Calculated properties

Compound  Space group  Theory  Absorption cross section per unit volume of a small sphere in water from 400 to 700 nm [μm²/μm³]  Absorption cross section per unit volume of a small sphere in water from 700 to 1350 nm [μm²/μm³]
Y2InSi2  Pbam, No. 55  r2SCAN  13  4.7
ScCu2Ga  P63/mmc, No. 194  r2SCAN  16  8.9
Y2NiRh3  R-3m, No. 166  r2SCAN  14  3.7
Nb6VRu5  Cmmm, No. 65  r2SCAN  8.5  3.4
Ti4WIr3  I4/mmm, No. 139  r2SCAN  8.8  2.9
Y4N3  R-3m, No. 166  r2SCAN+rVV10  23  13
Y2AgGa  Amm2, No. 38  r2SCAN  27  5.9
BiSbAs  Cm, No. 8  r2SCAN+rVV10  7.1  2.4
Mg8IrGe2  C2/m, No. 12  r2SCAN  10  3.3
La3ScTe4  Cmmm, No. 65  r2SCAN+rVV10  17  24
La3Mg3PtIn2  P-62m  r2SCAN  22  6.2
Zr6Sn2Si  P-62m, No. 189  r2SCAN  15  4.1
Ca2Ir2InGe3  Cm, No. 8  r2SCAN  19  6.5
In5Ge  Cmmm  r2SCAN  4.7  1.2
La5Y3S8  R-3m, No. 166  r2SCAN  55  6.6
La2NiRu2  Immm, No. 71  r2SCAN  10  4.2
Y2ScPtAu2In3  Amm2  r2SCAN  15  5.1
Ta2SeS2  P21/m, No. 11  r2SCAN  10  7.3
CaAl11  I41/amd  r2SCAN  4.8  1.2
PdPtCuSn  F-43m, No. 216  r2SCAN  32  4.5
Hf2MnAl  P4/mmm  r2SCAN  7.1  2.7
Sc4IrCu2Al  R-3m, No. 166  r2SCAN  18  7.6
Heusler Co2HfSn  Fm-3m, No. 225  r2SCAN  7.6  2.8
TiTaMoRu  F-43m, No. 216  r2SCAN  8.9  4.5
IrAuZn  P4/nmm, No. 129  r2SCAN  14  3.9
Y6Pd13Ga4  Im-3m  r2SCAN  18  5.8
SrMgAuSn2  I-4m2, No. 119  r2SCAN  14  8.1
VW5Mo2  I4/mmm, No. 139  r2SCAN  10  4.2
La2Rh5Zn12  R-3m, No. 166  r2SCAN  17  4.7
Mg2Au4Zn  C2/m, No. 12  r2SCAN  17  2.5
Ca2Pd4AuSn3  P-4m2, No. 115  r2SCAN  32  4.3
Ta2Cr3Ge  P63/mmc, No. 194  r2SCAN  11  3.1